Calculated properties

Q: What does ωB97M-V//PBE0-D3(BJ) give for the gas-phase reaction SiMe3(nBu) → SiHMe3 + C4H8 (C4H8: 1-butene) (remark: not checked against measurements)?
A: The enthalpy of activation at 298 K (one step) is 358.1 kJ/mol, the Gibbs free energy of activation at 298 K and 1 bar (one step) is 357 kJ/mol, the Gibbs free energy of activation at 500 K and 1 bar (one step) is 356 kJ/mol and the Gibbs free energy of activation at 700 K and 1 bar (one step) is 355 kJ/mol.

Q: What does ωB97M-V//PBE0-D3(BJ) give for the gas-phase reaction TaH(OEt)4 → Ta(OEt)3 + EtOH (remark: not checked against measurements; the saddle lies below the separated products)?
A: The enthalpy of activation at 298 K (one step) is 233.3 kJ/mol, the Gibbs free energy of activation at 298 K and 1 bar (one step) is 232 kJ/mol, the Gibbs free energy of activation at 500 K and 1 bar (one step) is 231 kJ/mol and the Gibbs free energy of activation at 700 K and 1 bar (one step) is 231 kJ/mol.